DFT results

formula  case  method  remark  result
tetragonal Ni₃P(110)/tetragonal PbTiO₃(100) Schottky contact  -  r2SCAN+rVV10 with HSE06 band edges  this method failed a lab check: a barrier's change between two metals on one substrate  Schottky barrier height for electrons 0.99 eV; Schottky barrier height for holes 1.87 eV
Mo in place of Ti at the interface of C49-TiSi2(010) on Si(001)  1.69×10¹⁴ per cm²  DFT-HSE06  an idealized interface; the same calculation in r2SCAN failed its lab check  Schottky barrier height for electrons, φBn 0.50 eV; hole Schottky barrier height 0.65 eV
Cmcm TiSi2(010) on Pnna GeAsSe(001)  -  r2SCAN+rVV10 with HSE06 band edges  this method failed a lab check: a barrier's change between two metals on one substrate  Schottky barrier height for electrons 0.72 eV; Schottky barrier height for holes 1.56 eV
V₂Ga₅/4H-SiC(0001) Schottky junction  -  r2SCAN with HSE06 band edges  this method failed its lab check  Schottky barrier height for electrons 1.35 eV; Schottky barrier height for holes 1.78 eV